When monoclinic Ag₃CrF₆ (P2₁/c, no. 14) is calculated with HSE, the calculated band gap is 3.29 eV.